Simulation summary

compound & symmetry & theory & heat of formation [eV/atom] \\
\hline
Al2ZnTe3Se & P1 & r2SCAN+rVV10 & -0.65 \\
TiMn2Sr3O9 & P-3m1 & r2SCAN+U & -2.85 \\
Al3NiMo12 & Pmmm & r2SCAN & -0.17 \\
Cs3Ag2PuBr9 & P-3m1 & r2SCAN+U & -1.52 \\
TlRu2P4O14 & P-1 & r2SCAN & -1.90 \\
YRu4P2 & P42/mnm & r2SCAN & -0.76 \\
Os2ErSi2 & I4/mmm & r2SCAN & -0.79 \\
Hf2SrF10 & C2/c & r2SCAN & -4.12 \\
Zr12Co6In & Im-3 & r2SCAN & -0.16 \\
EuRa2TeO6 & Fm-3m & r2SCAN & -2.50 \\
PdIr2Zr3 & Cmmm & r2SCAN & -0.81 \\
Ga2Ba3Ge2 & C2/m & r2SCAN & -0.60 \\
Sr2Cu2In & Immm & r2SCAN & -0.22 \\
Mo6CsTe7 & R-3 & r2SCAN+rVV10 & -0.46 \\
YZrZn4 & F-43m & r2SCAN & -0.32 \\
NpSrBr6 & R-3 & r2SCAN+U & -1.91 \\
Ga2BaPo4 & I422 & r2SCAN+rVV10 & -0.70 \\
EuSrLiTeO6 & Pc & r2SCAN & -2.37 \\
CuRhZrSi2 & I-4m2 & r2SCAN & -0.78 \\
IrTl2LiCl6 & P-3m1 & r2SCAN+rVV10 & -1.25 \\
NbCrPbO6 & P-31c & r2SCAN+U & -2.16 \\
RuLaCa2 & Pnma & r2SCAN & -0.16 \\
PuCrAgO6 & P-31c & r2SCAN & -1.86 \\
TbGdRb2S4 & P-3m1 & r2SCAN+rVV10 & -2.16 \\